[r2SCAN] elpasolite K2NaScF6: magnetic moment = 0.0 μB/atom
[phonons at Γ and the response to a field (r2SCAN)] Ga1 N2 P1 [Pc, #7], temperature: 300, bands: hse06, carriers: holes, doping: 19: static permittivity, as AMSET was given it = 9.5, polar phonon's effective energy = 68 meV
[r2SCAN] cesium rhodium phosphide (CsRh2P2) [I4/mmm, #139]: share of sunlight that a flat surface absorbs = 63 %, plasmonic quality −ε1/ε2 at 633 nm = 0.00, reflectance at 633 nm = 30 %
[r2SCAN+rVV10] MgCu2-type BaRh2: formation energy = -0.2 eV/atom